{"formula": "dissociation step *CHCC → *CH + *C2 on the (0001) facet of Ru", "xc": "harmonic transition-state theory on RPBE//rev-vdW-DF2", "200 °C forward rate constant, log10(k/s⁻¹)": 2.3, "300 °C forward rate constant, log10(k/s⁻¹)": 4.1, "400 °C forward rate constant, log10(k/s⁻¹)": 5.4, "log10 of the backward rate constant in site⁻¹ s⁻¹ at 300 °C and unit coverages": 2.3}
{"formula": "the reaction CH2CCHC(CH2)O* → CH2C(O)CHCCH* + H* on Mo(110)", "xc": "harmonic transition-state theory on optB88-vdW//rev-vdW-DF2", "remark": "the same calculation in rev-vdW-DF2 missed its lab check on barriers", "200 °C forward rate constant, log10(k/s⁻¹)": 9.5, "300 °C forward rate constant, log10(k/s⁻¹)": 10.1, "400 °C forward rate constant, log10(k/s⁻¹)": 10.6, "log10 of the backward rate constant in site⁻¹ s⁻¹ at 300 °C and unit coverages": 3.1}
{"formula": "reaction Al(hfac)(CH3)* → Al(hfac)* + CH3* on Rh(111)", "case": "hfac: hexafluoroacetylacetonate", "xc": "harmonic transition-state theory on r2SCAN+rVV10//rev-vdW-DF2", "remark": "the same calculation in rev-vdW-DF2 missed its lab check on barriers; the slab's lower magnetic state isn't used", "200 °C forward rate constant, log10(k/s⁻¹)": 4.9, "300 °C forward rate constant, log10(k/s⁻¹)": 6.2, "400 °C forward rate constant, log10(k/s⁻¹)": 7.0, "log10 of the backward rate constant in site⁻¹ s⁻¹ at 300 °C and unit coverages": 10.3}